First-principles data

Task: estimate the r2SCAN meta-GGA result for trigonal ordered ZnTe0.8Se0.2 (space group P3m1, no. 156).
Answer: E_form -0.60 eV/atom